- GaIr2Mg2 (space group P4/mbm, #127), v(Mg) (q = 0), 40-atom cell, from the pure elements: mBEEF (remark: doubtful: it includes the strain energy of another functional's geometry) formation energy 2.69 eV
- PtS3TeZr (space group P3m1, #156): CAM-B3LYP (remark: doubtful) calculated widest gap near the Fermi level 3.031 eV, calculated gap between filled and empty levels 3.031 eV
- Ga12Mn (001) (space group Im-3, #204), 3.7 Å film: HSE12s density of states within about 0.2 eV of the Fermi level 0.400 states/eV per atom, spin polarisation near the Fermi level -8.82 %, largest spin moment on one atom 4.397 μB
- W2SeTe3 (space group P21/m): HSE06 hybrid DFT calculated smallest direct gap 1.313 eV
- CaCl2I2Rb2 (100) (space group I4/mmm, #139), 8.0 Å film: optB88-vdW (remark: doubtful: it includes the strain energy of another functional's geometry) surface energy 0.32 J/m²
- Sb2Sr2Zn (space group Ibam, #72), Ge(Sb), 1 in 12: HSE06 hybrid DFT calculated widest gap near the Fermi level 0.259 eV, calculated gap between filled and empty levels 0.000 eV
- Sc4Zn (space group I4/mmm): GGA-PBEsol volume 21.6 Å³ per atom
- Ag2Pd (space group Pnma, #62), v(Ag) (q = 0) (site 2 of 2), 36-atom cell, Pd-rich: DFT-LDA (remark: doubtful: it includes the strain energy of another functional's geometry) formation energy 1.67 eV
- Ir2MgTi2 (100) (space group P4/mbm, #127), 11.1 Å film: HSE06 hybrid DFT density of states within about 0.2 eV of the Fermi level 0.375 states/eV per atom
- AsTa3 (space group P1, #1), As(i) (q = 0), 32-atom cell: HSE06 hybrid DFT density of states within about 0.4 eV of the Fermi level 0.415 states/eV per atom
- C2FeLiO6 (space group R-3, #148), N(O), 1 in 24: r2SCAN meta-GGA (remark: not the ground state) substitution energy 4.11 eV
- Co3Ni2 (space group R-3m): PBEsol+SOC magnetic moment 1.21 μB per atom; vs experiment: Co0.6Ni0.4 (alloy, Fm-3m): saturation moment per atom 1.33 μB
- AlGaIn2Zr4 (space group P4/mmm, #123): r2SCAN meta-GGA calculated band gap 0.00 eV
- In2GaAlSb4 (space group P-4m2): r2SCAN meta-GGA calculated widest gap near the Fermi level 0.427 eV, calculated gap between filled and empty levels 0.427 eV
- zinc selenide, Mn(Zn), 1 in 16: OFR2 net spin moment of the cell 5 μB, largest spin moment on one atom 4.290 μB
- Al2As6Ga3In (space group P1, #1), As(i) (q = 0), 24-atom cell: r2SCAN meta-GGA (remark: doubtful) net spin moment of the cell 0.111 μB, largest spin moment on one atom 0.024 μB